Relaxed structures from a DFT study of Cu on In's site at the P core of the Lomer edge dislocation in InP (F-43m)

They can include metastable forms and reference structures, such as a clean host or a free molecule. Learned potentials proposed many of the starting structures, and made any amorphous part.

The defect in the dipole's cell (CuIn279P280, charge -1, net moment 1 μB), relaxed in r2SCAN:
560
Lattice="20.6708 -20.9767 -2.0937 20.6722 20.9767 2.0832 0 0 16.707" pbc="T T T"
In 20.692 -18.761 -0.005
P 22.853 -17.259 -0.006
P 18.717 -17.21 -0.005
In 21.253 -12.775 -0.007
In 25.391 -12.804 -0.007
In 17.193 -12.65 -0.006
In 13.103 -12.477 -0.022
P 27.552 -11.35 -0.008
P 23.341 -11.264 -0.007
P 19.271 -11.205 -0.006
P 11.018 -11.089 -0.002
P 15.206 -11.117 -0.012
In 8.95 -6.914 -0.001
In 13.093 -6.913 -0.003
In 17.186 -6.835 -0.004
In 21.203 -6.74 -0.006
In 25.365 -6.73 -0.008
In 29.585 -6.648 -0.007
In 33.8 -6.65 -0.009
P 11.021 -5.531 -0.002
P 6.932 -5.429 -0.001
P 15.112 -5.431 -0.004
P 19.125 -5.231 -0.005
P 23.24 -5.226 -0.006
P 27.422 -5.17 -0.01
P 35.97 -5.177 -0.009
P 31.694 -5.06 -0.009
In 9.654 -1.221 -0.002
In 12.393 -1.222 -0.003
In 1.559 -0.763 -0.001
In 5.721 -0.843 -0.001
In 16.328 -0.843 -0.006
In 20.49 -0.762 -0.008
In 24.711 -0.72 -0.013
In 38.685 -0.73 -0.012
In 29.038 -0.575 -0.011
In 34.388 -0.636 -0.01
In 29.918 2.723 2.002
P 20.225 -20.208 2.084
In 23.117 -15.783 2.083
In 18.993 -15.743 2.083
P 25.276 -14.312 2.082
P 21.104 -14.25 2.083
P 17.107 -14.083 2.084
In 19.29 -9.757 2.083
In 23.362 -9.759 2.081
In 27.548 -9.797 2.081
In 11.022 -9.69 2.086
In 15.205 -9.708 2.077
P 8.922 -8.319 2.087
P 13.121 -8.32 2.085
P 17.261 -8.263 2.081
P 25.452 -8.256 2.08
P 21.31 -8.222 2.082
P 29.622 -8.209 2.08
In 11.023 -4.123 2.086
In 7.064 -4.012 2.087
In 14.983 -4.013 2.084
In 18.903 -3.765 2.083
In 23.028 -3.734 2.081
In 36.117 -3.661 2.079
In 27.281 -3.647 2.074
In 31.686 -3.506 2.082
P 9.072 -2.572 2.086
P 12.974 -2.574 2.086
P 5.253 -2.276 2.088
P 16.794 -2.278 2.083
P 20.887 -2.222 2.081
P 25.057 -2.203 2.077
P 38.335 -2.207 2.077
P 29.38 -2.101 2.069
P 34.018 -2.118 2.08
In 8.504 2.01 2.087
In 13.545 2.01 2.085
In 4.206 2.184 2.088
In 17.843 2.183 2.084
In 22.029 2.216 2.083
In 26.127 2.257 2.075
In 37.267 2.251 2.077
In 33.448 2.756 2.061
P 11.024 3.209 2.086
P 6.456 3.612 2.087
P 15.591 3.611 2.085
P 19.865 3.717 2.084
P 23.999 3.768 2.081
P 27.828 4.077 2.065
P 35.561 4.069 2.077
P 31.674 4.471 2.067
In 8.944 8.009 2.086
In 13.105 8.008 2.084
In 17.329 8.17 2.083
In 21.468 8.198 2.081
In 25.528 8.314 2.07
In 29.584 8.529 2.082
P 11.024 9.604 2.085
P 15.167 9.625 2.084
P 19.378 9.71 2.083
P 23.449 9.766 2.079
P 27.486 9.885 2.084
In 25.528 14.147 2.082
In 17.357 14.24 2.084
In 21.515 14.235 2.083
P 19.478 15.75 2.084
P 23.589 15.751 2.083
In 20.695 -18.762 4.172
P 22.855 -17.259 4.171
P 18.722 -17.209 4.172
In 21.257 -12.773 4.172
In 25.393 -12.803 4.171
In 17.199 -12.649 4.173
In 13.121 -12.456 4.174
P 23.344 -11.262 4.171
P 27.552 -11.349 4.17
P 19.276 -11.204 4.173
P 11.019 -11.092 4.174
P 15.222 -11.102 4.173
In 8.951 -6.914 4.175
In 13.095 -6.914 4.173
In 17.183 -6.842 4.172
In 21.202 -6.74 4.171
In 25.363 -6.731 4.168
In 29.584 -6.651 4.169
In 33.803 -6.654 4.168
P 11.023 -5.532 4.174
P 6.932 -5.43 4.175
P 15.113 -5.431 4.173
P 19.122 -5.235 4.171
P 23.239 -5.225 4.169
P 27.421 -5.171 4.164
P 35.971 -5.178 4.168
P 31.695 -5.065 4.168
In 9.654 -1.221 4.174
In 12.393 -1.222 4.174
In 1.562 -0.765 4.176
In 5.722 -0.843 4.176
In 16.325 -0.845 4.172
In 20.486 -0.767 4.171
In 24.703 -0.733 4.168
In 38.692 -0.735 4.166
In 28.989 -0.643 4.166
In 34.403 -0.643 4.166
P 7.935 0.62 4.175
P 14.112 0.618 4.173
P 3.75 0.738 4.177
P 18.297 0.736 4.172
P 22.493 0.766 4.171
P 26.711 0.83 4.169
P 36.68 0.828 4.168
P 30.572 1.392 4.152
P 32.805 1.383 4.165
In 11.024 4.804 4.174
In 6.651 5.105 4.176
In 15.396 5.104 4.173
In 19.601 5.192 4.172
In 23.725 5.231 4.169
In 27.705 5.495 4.156
In 35.678 5.503 4.165
In 31.684 5.812 4.158
P 8.919 6.443 4.175
P 13.127 6.442 4.174
P 17.441 6.663 4.173
P 21.613 6.726 4.172
P 25.608 6.894 4.169
P 29.588 7.138 4.17
P 33.786 7.132 4.166
In 11.023 11.169 4.174
In 15.17 11.177 4.172
In 19.357 11.214 4.171
In 23.427 11.215 4.167
In 27.498 11.285 4.171
P 17.267 12.718 4.172
P 25.444 12.727 4.171
P 13.096 12.767 4.173
P 21.408 12.753 4.17
In 19.695 17.239 4.172
In 23.816 17.215 4.171
P 21.831 18.758 4.171
P 20.225 -20.208 6.26
In 23.117 -15.784 6.26
In 18.993 -15.743 6.261
P 25.276 -14.312 6.259
P 21.104 -14.25 6.26
P 17.107 -14.083 6.262
In 19.291 -9.756 6.262
In 23.362 -9.758 6.26
In 27.547 -9.797 6.259
In 11.022 -9.689 6.262
In 15.205 -9.707 6.269
P 8.922 -8.319 6.263
P 13.121 -8.319 6.262
P 17.261 -8.262 6.264
P 25.452 -8.254 6.259
P 21.31 -8.22 6.26
P 29.622 -8.209 6.258
In 11.023 -4.124 6.262
In 7.064 -4.013 6.263
In 14.982 -4.014 6.262
In 18.9 -3.767 6.259
In 23.024 -3.738 6.259
In 27.271 -3.66 6.258
In 36.118 -3.662 6.257
In 31.69 -3.513 6.257
P 9.072 -2.573 6.262
P 12.974 -2.574 6.262
P 5.254 -2.276 6.264
P 16.793 -2.279 6.261
P 20.884 -2.224 6.259
P 25.054 -2.207 6.259
P 38.337 -2.209 6.255
P 29.371 -2.116 6.258
P 34.018 -2.116 6.257
In 8.504 2.01 6.264
In 13.544 2.009 6.262
In 4.207 2.183 6.265
In 17.841 2.182 6.26
In 22.024 2.213 6.26
In 26.118 2.249 6.259
In 37.273 2.251 6.256
In 29.916 2.752 6.258
In 33.461 2.757 6.257
P 11.023 3.208 6.263
P 6.457 3.612 6.264
P 15.59 3.611 6.262
P 19.863 3.717 6.261
P 23.996 3.767 6.26
P 27.815 4.077 6.258
P 35.569 4.072 6.257
P 31.688 4.473 6.258
In 8.944 8.01 6.263
In 13.103 8.009 6.262
In 17.325 8.172 6.261
In 21.461 8.201 6.26
In 25.516 8.324 6.259
In 29.584 8.525 6.258
P 11.023 9.604 6.263
P 15.165 9.626 6.262
P 19.374 9.713 6.261
P 23.44 9.773 6.26
P 27.485 9.882 6.259
In 25.527 14.148 6.259
In 17.358 14.239 6.261
In 21.517 14.232 6.26
P 19.48 15.749 6.26
P 23.588 15.752 6.259
In 20.692 -18.761 8.349
P 22.853 -17.259 8.348
P 18.717 -17.21 8.349
In 21.253 -12.775 8.349
In 25.391 -12.804 8.348
P 27.551 -11.35 8.347
P 23.341 -11.263 8.348
In 17.187 -6.834 8.35
In 21.203 -6.739 8.349
In 25.364 -6.731 8.349
In 29.584 -6.651 8.347
In 33.803 -6.653 8.346
P 19.125 -5.23 8.35
P 23.24 -5.225 8.349
P 35.971 -5.177 8.345
P 31.695 -5.065 8.347
In 16.325 -0.845 8.349
In 20.486 -0.767 8.349
In 38.692 -0.735 8.345
In 28.989 -0.643 8.349
In 34.403 -0.643 8.347
P 18.297 0.736 8.349
P 22.493 0.766 8.348
P 26.711 0.83 8.349
P 36.68 0.827 8.344
In 19.601 5.192 8.35
In 35.678 5.503 8.349
P 17.441 6.663 8.35
P 21.613 6.726 8.349
P 25.608 6.894 8.349
P 29.588 7.138 8.346
P 33.786 7.132 8.348
In 27.498 11.285 8.346
P 25.444 12.727 8.347
In 19.697 17.237 8.349
In 23.816 17.214 8.348
P 21.832 18.757 8.348
In 17.193 -12.65 8.351
In 13.102 -12.477 8.37
P 19.271 -11.205 8.35
P 11.018 -11.089 8.351
P 15.206 -11.117 8.358
In 8.95 -6.913 8.351
In 13.093 -6.913 8.35
P 11.021 -5.531 8.351
P 6.932 -5.429 8.352
P 15.112 -5.431 8.351
P 27.421 -5.17 8.352
In 9.654 -1.222 8.351
In 12.393 -1.223 8.351
In 1.562 -0.765 8.354
In 5.722 -0.844 8.353
In 24.703 -0.733 8.35
P 7.935 0.619 8.352
P 14.112 0.618 8.35
P 3.75 0.738 8.353
P 30.572 1.391 8.364
P 32.805 1.383 8.35
In 11.024 4.804 8.351
In 6.651 5.105 8.353
In 15.396 5.104 8.35
In 23.725 5.231 8.351
In 27.705 5.495 8.36
In 31.684 5.811 8.358
P 8.919 6.443 8.352
P 13.127 6.442 8.351
In 11.023 11.168 8.352
In 15.17 11.176 8.351
In 19.357 11.214 8.351
In 23.427 11.215 8.352
P 17.268 12.718 8.35
P 13.096 12.766 8.351
P 21.408 12.753 8.35
P 20.22 -20.208 10.436
In 23.11 -15.785 10.438
In 18.981 -15.745 10.439
P 21.095 -14.252 10.437
P 25.272 -14.314 10.436
P 17.095 -14.085 10.439
In 19.291 -9.756 10.438
In 23.362 -9.759 10.437
In 27.548 -9.797 10.435
In 11.019 -9.688 10.44
In 15.208 -9.699 10.438
P 8.92 -8.317 10.44
P 13.119 -8.318 10.438
P 17.264 -8.258 10.438
P 25.452 -8.256 10.437
P 21.31 -8.221 10.437
P 29.622 -8.209 10.435
In 11.023 -4.123 10.44
In 7.064 -4.012 10.44
In 14.983 -4.013 10.439
In 18.903 -3.763 10.438
In 23.028 -3.734 10.438
In 36.117 -3.66 10.434
In 27.281 -3.647 10.442
In 31.686 -3.506 10.433
P 9.072 -2.572 10.439
P 12.974 -2.574 10.44
P 5.253 -2.276 10.442
P 16.794 -2.277 10.438
P 20.888 -2.221 10.44
P 25.058 -2.203 10.442
P 38.335 -2.207 10.434
P 29.38 -2.101 10.445
P 34.017 -2.118 10.434
In 8.504 2.01 10.44
In 13.545 2.009 10.438
In 4.206 2.183 10.442
In 17.843 2.183 10.437
In 22.028 2.216 10.436
In 26.127 2.257 10.444
In 37.267 2.251 10.435
P 11.024 3.208 10.44
P 6.456 3.612 10.441
P 15.592 3.611 10.438
P 19.865 3.717 10.438
P 23.999 3.768 10.438
P 35.561 4.069 10.436
P 31.674 4.471 10.448
In 8.943 8.009 10.441
In 13.105 8.008 10.44
In 17.329 8.17 10.44
In 21.468 8.198 10.44
In 25.528 8.314 10.447
In 29.584 8.529 10.434
P 11.024 9.603 10.44
P 15.168 9.624 10.44
P 19.379 9.71 10.439
P 23.449 9.766 10.44
P 27.486 9.885 10.434
In 25.528 14.147 10.436
In 17.358 14.24 10.439
In 21.516 14.235 10.437
P 19.479 15.751 10.438
P 23.589 15.751 10.437
In 29.918 2.722 10.514
In 33.447 2.756 10.454
P 27.828 4.077 10.451
In 20.665 -18.758 12.526
P 22.836 -17.261 12.525
P 18.68 -17.211 12.525
In 21.253 -12.775 12.525
In 25.391 -12.804 12.524
In 17.195 -12.649 12.526
In 13.116 -12.456 12.527
P 27.552 -11.35 12.524
P 23.341 -11.264 12.524
P 19.273 -11.204 12.526
P 11.017 -11.088 12.528
P 15.218 -11.104 12.526
In 8.95 -6.913 12.529
In 13.092 -6.913 12.527
In 17.186 -6.835 12.527
In 21.203 -6.74 12.525
In 25.365 -6.73 12.525
In 29.585 -6.648 12.523
In 33.8 -6.65 12.523
P 11.021 -5.531 12.528
P 6.932 -5.429 12.529
P 15.112 -5.431 12.527
P 19.125 -5.231 12.526
P 23.24 -5.226 12.525
P 27.422 -5.17 12.527
P 35.97 -5.177 12.522
P 31.694 -5.06 12.524
In 9.654 -1.221 12.528
In 12.393 -1.222 12.529
In 1.559 -0.763 12.532
In 5.721 -0.843 12.53
In 16.328 -0.843 12.527
In 20.491 -0.761 12.529
In 24.711 -0.72 12.531
In 38.685 -0.73 12.524
In 29.039 -0.576 12.525
In 34.387 -0.636 12.524
P 7.934 0.62 12.529
P 14.114 0.618 12.526
P 3.748 0.738 12.53
P 18.301 0.737 12.524
P 22.501 0.767 12.523
P 26.721 0.827 12.52
P 36.67 0.826 12.52
P 32.765 1.362 12.518
In 11.025 4.804 12.529
In 6.648 5.104 12.53
In 15.403 5.102 12.528
In 19.615 5.189 12.53
In 23.746 5.231 12.534
In 35.665 5.5 12.527
P 8.919 6.441 12.529
P 13.131 6.44 12.528
P 17.45 6.66 12.528
P 21.627 6.722 12.528
P 25.637 6.88 12.534
P 29.579 7.146 12.517
P 33.75 7.101 12.543
In 11.023 11.168 12.528
In 15.17 11.177 12.528
In 19.357 11.214 12.527
In 23.426 11.218 12.524
In 27.499 11.283 12.525
P 17.267 12.718 12.527
P 25.445 12.727 12.524
P 13.096 12.767 12.528
P 21.406 12.755 12.525
In 19.695 17.239 12.527
In 23.816 17.215 12.525
P 21.831 18.758 12.526
In 27.73 5.455 12.591
In 31.642 5.768 12.58
P 30.541 1.488 12.676
P 20.22 -20.208 14.615
In 23.111 -15.785 14.612
In 18.981 -15.745 14.612
P 21.096 -14.253 14.612
P 25.272 -14.314 14.612
P 17.095 -14.085 14.613
In 19.291 -9.756 14.614
In 23.362 -9.759 14.612
In 27.549 -9.796 14.612
In 11.019 -9.688 14.616
In 15.208 -9.699 14.615
P 8.92 -8.317 14.618
P 13.119 -8.319 14.615
P 17.264 -8.258 14.615
P 25.452 -8.256 14.612
P 21.311 -8.221 14.613
P 29.622 -8.208 14.611
In 11.022 -4.123 14.616
In 7.064 -4.012 14.617
In 14.983 -4.013 14.616
In 18.903 -3.765 14.614
In 23.029 -3.735 14.613
In 36.113 -3.659 14.61
In 27.288 -3.641 14.612
In 31.673 -3.497 14.611
P 9.072 -2.572 14.616
P 12.974 -2.574 14.617
P 5.253 -2.276 14.618
P 16.794 -2.278 14.614
P 20.888 -2.223 14.614
P 25.057 -2.206 14.613
P 38.334 -2.209 14.609
P 29.375 -2.092 14.611
P 34.014 -2.118 14.611
In 8.501 2.011 14.617
In 13.557 2.011 14.615
In 4.195 2.185 14.619
In 17.874 2.186 14.614
In 22.103 2.223 14.613
In 26.301 2.295 14.612
In 37.209 2.266 14.609
Cu 29.952 2.648 14.612
In 33.351 2.74 14.611
P 11.027 3.208 14.616
P 6.45 3.611 14.618
P 15.61 3.609 14.615
P 19.911 3.712 14.614
P 24.102 3.766 14.614
P 28.151 4.001 14.612
P 35.474 4.071 14.61
P 31.44 4.338 14.612
In 8.944 8.009 14.617
In 13.105 8.008 14.616
In 17.329 8.17 14.615
In 21.466 8.199 14.614
In 25.518 8.321 14.612
In 29.584 8.523 14.612
P 11.024 9.603 14.616
P 15.167 9.625 14.616
P 19.377 9.711 14.615
P 23.443 9.773 14.613
P 27.486 9.883 14.612
In 25.528 14.147 14.613
In 17.357 14.24 14.615
In 21.516 14.235 14.614
P 19.478 15.75 14.614
P 23.589 15.751 14.614
P 30.542 1.488 16.548
In 27.73 5.455 16.632
In 31.644 5.769 16.643
P 7.934 0.619 16.706
P 14.114 0.618 16.705
P 3.748 0.738 16.707
P 18.301 0.737 16.704
P 22.5 0.767 16.704
P 26.72 0.827 16.705
P 36.671 0.826 16.699
P 32.766 1.362 16.704
In 11.025 4.804 16.704
In 6.649 5.104 16.705
In 15.403 5.103 16.702
In 19.615 5.189 16.698
In 23.746 5.231 16.693
In 35.666 5.5 16.693
P 8.919 6.441 16.705
P 13.131 6.44 16.703
P 17.45 6.66 16.702
P 21.627 6.722 16.7
P 25.637 6.88 16.691
P 29.58 7.146 16.706
P 33.751 7.101 16.678
In 11.023 11.169 16.704
In 15.169 11.178 16.703
In 19.357 11.214 16.703
In 23.426 11.218 16.702
In 27.499 11.283 16.7
P 17.267 12.718 16.703
P 25.445 12.727 16.701
P 13.096 12.768 16.704
P 21.406 12.755 16.702
In 19.694 17.239 16.703
In 23.816 17.215 16.702
P 21.83 18.757 16.702
